a photodiode's simulation (drift-diffusion from r2SCAN+rVV10 and HSE06, with an input set by hand) gives HgCdS$_2$ (P3m1, trigonal) (wavelength: 580, thickness: 600, diameter: 10, bias: 0.5, gap: HSE06, bands: semilocal, shift: 0.36) (remark: with an input set by hand) a quantum efficiency under 580 nm illumination of 98 %, a bandwidth-efficiency product (BEP) of 33.96 GHz and a photocurrent density at saturation of 2908.3 A/cm².